reduction half-reaction [Ir(OH)3(H2O)3]⁺ + e⁻ → [Ir(OH)3(H2O)3] in water by r2SCAN-D4/SMD//B3LYP-D4 with 12 explicit outer waters (remark: the method's mean absolute error on like measurements is 0.30 V) -> standard reduction potential on the SHE scale 0.36 V
Si-alloyed polar Pca2₁ ZrO2 with Si on 3.12% of cation sites, zero stress, one Zr31SiO64 SQS supercell, coherent switching, oxygen moving across the cation planes, Pbcm pathway by DFT-PBEsol (remark: not checked against measurements) -> ferroelectric switching energy barrier 148.4 meV per formula unit, ΔE between final and initial polarization states, E_final − E_initial, with dopants kept on their original sites 0.1 meV per formula unit, half of the polarisation reversal 2P_s along the c-axis 71.9 μC/cm²
fluorinated wurtzite ZnO(10-10), with 11.9 F per nm², reacted HCOOH (split into CHO2 (on Zn) and H (on O)), surface coverage 0.75 nm⁻² by r2SCAN on r2SCAN+rVV10 geometries (remark: the surface is metastable, as it has a lower form; other products may be lower) -> vacuum-level shift upon adsorption (vs. the adsorbate-free surface) -0.42 eV
TaC (tantalum carbide) in Fm-3m, Al diffusion via vacancies, Ta sublattice, paired with V_Ta, rich limits at the elemental references or the onset of spontaneous vacancy formation, other compounds not considered by DFT-r2SCAN (remark: this method missed its lab check; diffusion in real samples may be far faster) -> activation energy of diffusion with equilibrium vacancies, Ta-rich 7.69 eV, activation energy of diffusion with equilibrium vacancies, C-rich 7.06 eV
gaseous Co(OAc), name: (acetato)cobalt by binary-encounter-Bethe (BEB) theory on Hartree-Fock orbitals with an ωB97M-V threshold (remark: not checked against measurements; Hartree-Fock's electronic state may differ from DFT's) -> maximum total electron ionization cross section σ_max 9.61 Å², peak position of the electron-impact ionization cross section 91 eV
tetragonal (P42/nmc) HfO2 with Sn on 3.12% of the cation sites, stress-free, one quasi-random Hf31SnO64 cell by r2SCAN+rVV10 -> average dynamical charge of Sn, Born (transverse) 4.38 e, average dynamical charge of Hf, Born (transverse) 5.27 e, average dynamical charge of O, Born (transverse) -2.62 e
gaseous HfO(OH), name: hydroxooxohafnium by ωB97X-D3(BJ) -> smallest hafnium–oxygen internuclear separation (central atom to ligand) 1.749 angstrom, longest Hf(center)–O(ligand) distance 1.941 angstrom, θ_O-Hf-O 111 degrees
NiCl2(10-14), reaction Ni* + 2 Cl* + 2 CO(g) → Ni vacancy + NiCl2(CO)2(g) at a top Ni atom (originally bonded to 5 Cl), surface area of 1.44 nm² per cell by RPBE//r2SCAN+rVV10 (remark: not checked against measurements) -> net reaction energy per atom removed -0.27 eV